Calculated properties

* elementary step cyclo[C(CH3)CH2CH2CH2CH]* → cyclo[C(CH3)CH2CH2CHCH]* + H* on the Ru(0001) surface: harmonic transition-state theory on RPBE//rev-vdW-DF2 (remark: the reactant is unbound in this method, so this means little) log10 of the forward rate constant in s⁻¹ (200 °C) 11.1, log10 of the forward rate constant in s⁻¹ (300 °C) 11.5, log10 of the forward rate constant in s⁻¹ (400 °C) 11.8
* YRh3Si2 (space group P6/mmm), DFT-r2SCAN optimised crystal structure: r²SCAN + spin-orbit coupling + Boltzmann transport with a constant mean free path (remark: not checked against measurements) transverse orbital magnetoresistance Δρ/ρ (averaged over three axes, with field times mean free path at 100 T nm) 1.7 %, transverse orbital magnetoresistance Δρ/ρ (averaged over three axes, with field times mean free path at 1000 T nm) 31 %, longitudinal orbital magnetoresistance Δρ/ρ (averaged over three axes, with field times mean free path at 100 T nm) 0.61 %, longitudinal orbital magnetoresistance Δρ/ρ (averaged over three axes, with field times mean free path at 1000 T nm) 12 %
* BaNi2Al9 (space group P6/mmm), DFT-r2SCAN optimised crystal structure: LAK + Boltzmann transport with a constant mean free path (remark: not checked against measurements) transverse orbital magnetoresistance Δρ/ρ (averaged over three axes, with field times mean free path at 100 T nm) 2.5 %, transverse orbital magnetoresistance Δρ/ρ (averaged over three axes, with field times mean free path at 1000 T nm) 55 %, longitudinal orbital magnetoresistance Δρ/ρ (averaged over three axes, with field times mean free path at 100 T nm) 1.3 %, longitudinal orbital magnetoresistance Δρ/ρ (averaged over three axes, with field times mean free path at 1000 T nm) 21 %
* the gas-phase dissociation MoCp(CO)2⁺ → MoCp(CO)⁺ + CO: ωB97M-V//ωB97X-D3(BJ) (remark: not checked against measurements; far from the other functionals; a ground state's spin is unsure) dissociation energy at 0 K 1.52 eV
* reaction P2* → 2 P* on Si-terminated C54-TiSi2(111): optB88-vdW//rev-vdW-DF2 (remark: the same calculation in rev-vdW-DF2 missed its lab check) activation barrier from the adsorbed reactant 0.29 eV
* NbVP (space group Pnma), geometry optimized at the r²SCAN level, axis convention b < a < c: r²SCAN + Boltzmann transport with a constant relaxation time (remark: this method missed its lab check on Hall coefficients for a constant mean free path) ordinary weak-field Hall coefficient at 295 K (negative if electron-like) (field along a) -3.04 ×10⁻¹⁰ m³/C, ordinary weak-field Hall coefficient at 295 K (negative if electron-like) (field along b) -2.54 ×10⁻¹⁰ m³/C, ordinary weak-field Hall coefficient at 295 K (negative if electron-like) (field along c) -1.97 ×10⁻¹⁰ m³/C, ordinary weak-field Hall coefficient at 295 K (negative if electron-like) (averaged over directions) -2.51 ×10⁻¹⁰ m³/C
* Si(100)(2×1) with 0.5 ML OH and 0.5 ML H paired on each dimer, with OH confined to one side of the row: HSE06 ΔSCF on r²SCAN+rVV10 geometries core-level Si 2p3/2 binding energy (interior line, about 6 Å deep, from the vacuum level, calibrated to one measured line) 103.68 eV
* bare α-quartz SiO2(0001), closed by siloxane bridges, band of the C-H stretch of CH2 bonded to C and N (the higher in wavenumber of 2 such; one mode per cell) at the reacting site after the step Hf(NEtMe)4 → Hf(NEtMe)3* + NEtMe*, cell area 1.4 nm²: r²SCAN+rVV10 (remark: such values missed their lab check in r2SCAN+rVV10; the product may have lower forms) harmonic wavenumber 2987 cm-1, anharmonic wavenumber (Morse estimate) 2847 cm-1, harmonic wavenumber with D in place of H 2207 cm-1
* gas-phase reaction Ni(dmap)2 + NH3 → Ni(NH2)(dmap) + Hdmap, dmap: 1-dimethylamino-2-propoxo: transition-state theory on PBE0-D3(BJ)//ωB97M-V (remark: not checked against measurements; the saddle lies below the separated products; a ground state's spin is unsure; the products need a change of spin; the barrier from the reactants' complex may be much higher) log10 of the rate per molecule in s⁻¹ under 100 Pa of the co-reactant (200 °C) -4.0, log10 of the rate per molecule in s⁻¹ under 100 Pa of the co-reactant (300 °C) -2.9, log10 of the rate per molecule in s⁻¹ under 100 Pa of the co-reactant (400 °C) -2.0
* CHCHCHCH* on Si-terminated t-MoSi2(112): rev-vdW-DF2 (remark: this method missed its lab check) formation energy (against CH4(g) and H2(g)) 4.14 eV
* [Hg(NH3)5]2+ in water, five-coordinate TBP, S = 0: ωB97M-V/SMD//B3LYP-D4 with no outer waters intrinsic atomic orbital charge on Hg 1.41 e, mean intrinsic atomic orbital charge per ammonia ligand 0.12 e, intrinsic atomic orbital charge on the most positive H 0.338 e
* Pt2B (space group P6_3/mmc), DFT-r2SCAN optimised crystal structure: r²SCAN + Boltzmann transport with a constant mean free path (remark: this method missed its lab check; the lattice has imaginary phonons at 295 K in one or more functionals) apparent carrier density from the size of the mean Hall coefficient at 295 K 5.47 ×10²² cm⁻³, Hall mobility at 295 K per nm of mean free path 1.31 cm²/(V s)
* the gas-phase dissociation OsBr2 → OsBr + Br: B2GP-PLYP-D3(BJ)//ωB97X-D3(BJ) (remark: not checked against measurements; includes a large, rough spin-orbit shift) bond dissociation energy at 0 K 3.56 eV
* gas-phase reaction SbH2(NMe2) → SbH + HNMe2: ωB97M-V//PBE0-D3(BJ) (remark: not checked against measurements) reaction enthalpy at 298 K 71.3 kJ/mol, Gibbs energy of reaction at 298 K and 1 bar 30 kJ/mol, Gibbs energy of reaction at 500 K and 1 bar 2 kJ/mol, Gibbs energy of reaction at 700 K and 1 bar -25 kJ/mol
* gaseous IrBr2, name: iridium dibromide: ωB97M-V//ωB97X-D3(BJ) change in the anion's energy on relaxing from the neutral's geometry -0.08 eV
* γ2-CoZn13: RPBE//rev-vdW-DF2 (remark: not checked against measurements) harmonic enthalpy of formation at 298 K -0.046 eV/atom
* amorphous multicomponent oxide with In, Ga and Zn cations in a mole ratio of 3:1:1, O atom (neighbours In at 2.06 Å (which has 6 O), In at 2.15 Å (5 O), In at 2.19 Å (5 O)), undefected host, quenched structure no. 2, broadening width 1 eV, energies corrected to reproduce the experimental peak in ZnO: LAK with a full core hole on r²SCAN geometries (remark: not checked against measurements; a learned potential made the glass) peak cross-section of the O K-edge absorption (1st of 4 peaks) 1.02 Mb, peak cross-section of the O K-edge absorption (2nd of 4 peaks) 0.82 Mb, peak cross-section of the O K-edge absorption (3rd of 4 peaks) 0.47 Mb, peak cross-section of the O K-edge absorption (4th of 4 peaks) 0.39 Mb
* gas-phase reaction BH2(OiPr) → BH3 + Me2CO: transition-state theory on ωB97M-V//PBE0-D3(BJ) (remark: not checked against measurements; the saddle lies below the separated products) log10 of the high-pressure rate constant in s⁻¹ (200 °C) -6.3, log10 of the high-pressure rate constant in s⁻¹ (300 °C) -2.7, log10 of the high-pressure rate constant in s⁻¹ (400 °C) -0.2
* negative-ion formation pathway W(NO) + e⁻ → NO⁻ + W in the gas phase: r²SCAN-D4//ωB97X-D3(BJ) (remark: not checked against measurements; a ground state's spin is unsure) thermochemical threshold energy at 0 K 3.06 eV
* gaseous CN, name: cyano radical: CCSD(T)//ωB97X-D3(BJ) adiabatic ionization energy 13.99 eV, adiabatic electron affinity 3.86 eV
* TiN(111):F (one F in each N site of the next layer to grow), reaction F* + H2 → H* + HF, 0.93 nm² supercell: r²SCAN+rVV10 (remark: not checked against measurements) reaction energy (from the separated reactants to the separated products) 1.61 eV
* clean (110) surface of tungsten, bis(tert-butylimido)bis(dimethylamido)molybdenum adsorbed on a full inhibitor layer of acetic acid (bound by AcOH → C2H3O2* + ½ H2; 7.4 per nm²), 1.48 nm² supercell: transition-state theory on optB88-vdW//r²SCAN+rVV10 (remark: not checked against measurements; with estimated vibrations) log10 of the rate constant of molecular desorption in s⁻¹ (150 °C) 10.3, log10 of the rate constant of molecular desorption in s⁻¹ (250 °C) 12.2
* amorphous Al2O3 with 7.2 F per nm², C atom (bonded to H and 2 C; one of 3 alike) of intact adsorbed pyridine, coverage 0.90 per nm²: PBEsol ΔSCF on r²SCAN+rVV10 geometries (remark: not checked against measurements; one small patch, and a learned potential made the glass; the surface is metastable, as it has a lower form) core-level C 1s binding-energy shift (relative to C bonded to H and 2 C in gaseous pyridine, 1.39 and 1.39 Å from its heavy neighbours) 1.27 eV
* Co (space group Fm-3m), free-standing (111) nanofilm (thickness 1.8 nm), 9-atomic-layer film with current flowing along [1-21] at 300 K: r²SCAN on rescaled PBEsol geometries (remark: not checked against measurements; a lower magnetic state may have been missed) ballistic conductance per width 25.3 G₀/nm, ballistic conductance per cross-sectional area 1.07 ×10¹⁵ S/m², ratio to the bulk's ballistic conductance per area 0.847, ratio to the bulk's conductivity (at the same constant relaxation time) 0.858, share of the ballistic conductance in the majority spin channel 49 %
* NiSi2 (space group Fm-3m), vacancy-mediated Si self-diffusion jump, jump distance 2.69 Å, fractional displacement (0, 0, 0.5): PBEsol + a wind-force scattering model (remark: the same calculation in r2SCAN missed its lab check; the real crystal may never be dilute in its defects; its sign is often wrong in transition metals) electron-wind coefficient K, the wind's effective charge times the resistivity (negative if pushed along the electron flow) (current along the jump) -62 μΩ cm
* amorphous multicomponent oxide with In, Ga and Zn cations in a mole ratio of 2:1:1, O atom (bonded to 2 In and 1 Ga; 1.78 Å from the defect) at interstitial H (charge +1; as a hydroxyl; nearest metals In at 2.4 Å, In at 2.5 Å, Ga at 2.6 Å, In at 2.8 Å and In at 3.0 Å): LAK on r²SCAN geometries (remark: such values missed their lab check; a learned potential made the glass; the sign means little, as η is near 1) quadrupole coupling C_Q of ¹⁷O -3.22 MHz
* (10-10)-plane 180° domain wall of wz-ZnS, IDB* (zigzag) inversion domain wall, biaxial strain -4% normal to the polar axis: r²SCAN+rVV10 (remark: not checked against measurements; small changes of the gap are unreliable) theoretical band gap (of a single domain, on the supercell's k-mesh) 2.67 eV, theoretical band gap (with the walls, on the supercell's k-mesh) 2.75 eV, valence band edge relative to a single domain's 0.00 eV, conduction band edge relative to a single domain's 0.08 eV
* glassy InGaZnO4, O atom (of a hydroxyl; neighbours Zn at 1.94 Å (which has 4 O), In at 2.14 Å (6 O), Zn at 2.14 Å (5 O); H at 0.986 Å; 0.99 Å from the defect) at interstitial H (charge +1; as a hydroxyl; nearest metals In at 2.4 Å, Zn at 2.5 Å, Zn at 2.6 Å, In at 2.6 Å and Ga at 2.7 Å), 1 eV broadening applied, energy calibrant: measured ZnO peak: r²SCAN with a full core hole (remark: such values missed their lab check; a learned potential made the glass) onset of the O K-edge absorption (where the cross-section reaches 0.25 Mb) 534.05 eV, centroid of the O K-edge absorption (over 528 to 548 eV) 539.53 eV, peak energy of the O K-edge absorption (1st of 2 peaks) 536.0 eV, peak energy of the O K-edge absorption (2nd of 2 peaks) 538.3 eV
* gas-phase dissociative ionization e⁻ + La(iPrCp) → La⁺ + iPrCp + 2 e⁻: PBE0-D3(BJ)//ωB97X-D3(BJ) (remark: not checked against measurements; a ground state's spin is unsure; an atom's spin-orbit lowering may be too small) thermochemical threshold energy at 0 K 9.52 eV
* monoclinic HfO2, Hf-site Sn (Sn_Hf), charge +1, spin 1/2, about C1 symmetry, nucleus: O with 1 Sn at 2.03 Å and 2 Hf at 2.05 to 2.15 Å, 2.73 Å from the atom with the most spin: r²SCAN on HSE06 geometries (remark: in a test radical the isotropic part was over 25% off the all-electron value) isotropic ¹⁷O hyperfine coupling a -5.68 MHz, axial ¹⁷O hyperfine coupling b (A∥ = a + 2b) -7.19 MHz
* zinc-blende BP (space group F-43m), interstitial Ru, with the pure elements as reservoirs: rev-vdW-DF2 with HSE06 band edges (remark: a lower state may be missing; not checked against measurements) formation energy with Fermi level in mid gap 5.62 eV, most stable charge with Fermi level in mid gap 0.00 e
* c-In2O3, In-site Mg adjacent to a vacant In site (Mg_In–Va_In), charge 0, spin 1, on the In site with 6 O at a mean 2.18 Å and the In site with 6 O at a mean 2.19 Å, about C1 symmetry, nucleus: In with 5 O at 2.08 to 2.18 Å, 3.62 Å from the atom with the most spin: DFT-HSE06 quadrupole coupling eQVzz/h of ¹¹⁵In 348 MHz, field-gradient asymmetry η 0.05, net spin on the atom (in its Voronoi cell) 0.002 electrons, net s spin on the atom (in its PAW sphere) -0.001 electrons, net d spin on the atom (in its PAW sphere) 0.001 electrons